Calculated properties

Task: estimate the DFT (PBEsol) result for Cs2ScRuO6 in Fm-3m.
Answer: bulk elastic modulus 133 GPa